Q: What does r2SCAN+rVV10 give for TiCe3Sb5 (P63/mcm)?
A: The Fermi-level DOS including spin-orbit effects is 0.53 per eV per atom.

Q: What does DFT-r2SCAN give for Sn2Pd2La (I4/mmm)?
A: The Fermi-level DOS including spin-orbit effects is 0.51 per eV per atom.

Q: What does DFT-r2SCAN give for Zn8Ir4Ca (I4/mmm)?
A: The Fermi-level DOS including spin-orbit effects is 0.36 per eV per atom and the atomisation energy per atom including spin-orbit effects is 3.38 eV/atom.

Task: estimate the DFT-r2SCAN result for Heusler SnPd2Dy.
Answer: Fermi-level DOS including spin-orbit effects 0.47 per eV per atom

Task: estimate the DFT-r2SCAN result for ZnAuAgSr (R3m).
Answer: Fermi-level DOS including spin-orbit effects 0.39 per eV per atom

Task: estimate the DFT-r2SCAN result for Pd2Pt5Cu (I4/mmm).
Answer: Fermi-level DOS including spin-orbit effects 1.04 per eV per atom

Task: estimate the r2SCAN+rVV10 result for Bi4Ca (C2/c).
Answer: Fermi-level DOS including spin-orbit effects 0.46 per eV per atom

Task: estimate the DFT-r2SCAN result for Ga2IrMgSr2 (Ibam).
Answer: Fermi-level DOS including spin-orbit effects 0.55 per eV per atom

Q: What does DFT-r2SCAN give for CuPt3La2 (Fmmm)?
A: The Fermi-level DOS including spin-orbit effects is 0.61 per eV per atom and the atomisation energy per atom including spin-orbit effects is 5.44 eV/atom.

Q: What does DFT-r2SCAN give for Hf3SiC (Cmcm)?
A: The Fermi-level DOS including spin-orbit effects is 0.48 per eV per atom and the atomisation energy per atom including spin-orbit effects is 6.94 eV/atom.

Task: estimate the DFT-r2SCAN result for Ni5Pt7 (Pm).
Answer: Fermi-level DOS including spin-orbit effects 0.83 per eV per atom and atomisation energy per atom including spin-orbit effects 4.97 eV/atom

Task: estimate the r2SCAN+rVV10 result for RuMn2Te6 (P-31m).
Answer: Fermi-level DOS including spin-orbit effects 0.56 per eV per atom

Task: estimate the r2SCAN+rVV10 result for Ta4BTe4 (Pbam).
Answer: Fermi-level DOS including spin-orbit effects 0.40 per eV per atom

Task: estimate the DFT-r2SCAN result for PtPdSi2 (P21/m).
Answer: Fermi-level DOS including spin-orbit effects 0.24 per eV per atom

Q: What does DFT-r2SCAN give for CuIrHf2 (P4/mmm)?
A: The Fermi-level DOS including spin-orbit effects is 0.69 per eV per atom and the atomisation energy per atom including spin-orbit effects is 6.19 eV/atom.

Task: estimate the DFT-r2SCAN result for Pt3PdSb8 (R-3).
Answer: Fermi-level DOS including spin-orbit effects 0.12 per eV per atom